DFT results

MnFeSc2O6 (space group Cm) was studied in r²SCAN+U, where its bulk elastic modulus equals 189 GPa.